Simulation summary

Compound; Symmetry; Case; Functional; Result
In4Sb2STe8; C2/m, monoclinic; -; r2SCAN+rVV10; "ρ_calc 6.238 g/cc; avg. NN distance r_NN 2.860 Å; cell length a 20.59 Å; unit-cell edge length b 4.203 Å; cell parameter along the c axis 14.06 Å; ∠(a, c) of the conventional cell 129.8 deg"
ZrMoO6; Pmm2, orthorhombic; -; DFT (PBEsol); cell volume per atom 15.5 Å³/atom
TlAlH4; C2/c, monoclinic; -; DFT (PBE); calculated energy gap 1.15 eV
ordered PtS1.5Se0.5; -; ultrathin sheet; HSEsol; calculated minimum vertical band gap 2.595 eV
ordered Ta0.5Nb0.5Se0.5S0.5Te; P3m1, trigonal; external pressure of 8 GPa; r2SCAN+D3(BJ); "cell length a 3.425 Å; cell parameter along the c axis 24.95 Å; ρ_calc 8.387 g/cc; avg. NN distance r_NN 2.582 Å; shortest center-to-vertex distance in the S coordination polyhedron 2.437 Å; longest S–neighbour distance in the first coordination sphere 2.440 Å"
GeSSe; -; sheet; DFT (PBEsol); "cell length a 3.479 Å; avg. NN distance r_NN 2.463 Å; vertical height h between the lowest and highest atoms 2.899 Å; shortest center-to-vertex distance in the Ge coordination polyhedron 2.434 Å; longest Ge–neighbour distance in the first coordination sphere 2.522 Å"
magnesium acetylide (MgC2); I4/mmm, tetragonal; -; DFT (PBE); low-frequency dielectric constant 30.6
Li2NbBiO6; R3; -; SevenNet-0 (machine-learned potential); lowest q = 0 optical phonon frequency ν_opt (minus sign if imaginary) 99.49 cm-1